DFT results

According to hybrid DFT (HSE06), CrAg3Te4 [P-43m, #215] has a net magnetic moment μ of 0.13 μB/atom.

At the DFT-PBEsol level, RuMo5Cu2 [P-6m2, #187] shows a DOS near EF (about ±0.2 eV) of 1.104 states/eV per atom.

At the DFT-PBEsol level, TaRh5 [Cmmm, #65] (+0.5% equibiaxial strain in (010)) shows a DOS near EF (about ±0.2 eV) of 0.808 states/eV per atom, an elastic strain energy of 0.993 meV/atom and a direction-averaged in-plane stress σip (positive for tension) of 2.219 GPa.

According to hybrid DFT (HSE06), CdZnHfSe4 [I-4, #82] has a calculated Eg (direct) of 2.973 eV and a directional harmonic mean hole mass ⟨1/mh*⟩⁻¹ of 1.108 mₑ.

At the MS-PBEl level, TaCu3 [Fm-3m] shows a DOS near EF (about ±0.2 eV) of 0.365 states/eV per atom and a ⟨vF⟩ of 4.696 10⁵ m/s.

At the SevenNet-0 (machine-learned potential) level, Au3AgIn3Sn2 [C2221, #20] shows a lowest optical phonon frequency at Γ (imaginary shown as negative) of 14.00 cm^-1.

At the DFT (r2SCAN) level, FeCo2Pt5Ni2 [P2/m, #10] (remark: without LO-TO splitting) shows a maximum zone-center phonon frequency (no LO-TO splitting) of 249 cm^-1.

At the hybrid DFT (HSE06) level, tetragonal zircon BVO (-0.8% equibiaxial strain in (100)) shows a calculated E_gap of 3.81 eV.

According to DFT-PBEsol, WAlO4 [Immm, #71] (at 5 gigapascals) has a DOS near EF (about ±0.4 eV) of 0.364 states/eV per atom.

At the hybrid DFT (HSE06) level, W2CrSe4Te2 [P3m1, #156] shows a calculated E_gap of 1.20 eV.

At the r2SCAN+rVV10 level, rhombohedral graphite (C) [R-3m] (at 8 GPa) shows a dilatation ΔV/V of -11.00 %.

At the DFT (r2SCAN) level, Ti15Al6Bi2As [Fmmm, #69] shows a V/N of 16.9 Å³ per atom.

According to DFT-PBEsol, Cs3K2AuBi2 [R-3m, #166] (+1.8% shear, axes [0001] and [11-20]) has an electron effective mass m* of 0.15 mₑ.

According to hybrid DFT (HSE06), Ca4SbBr5 [C2/m] (+1.5% uniaxial strain along [010]) has a lattice parameter a of 18.68 Å, a length of lattice vector b of 4.444 Å, a lattice constant c of 8.592 Å, a mass per unit volume of 3.281 g/cm3, an average nearest-neighbor distance of 2.974 Å and a minimum first-shell coordination distance d_min of Br of 2.923 Å.

At the DFT (r2SCAN) level, Na2AuGaF6 [C2/m, #12] shows an electron effective mass m* of 0.87 mₑ.

At the N12 level, Pb4GeS4Se [R3m] shows an electron effective mass m* of 0.20 mₑ.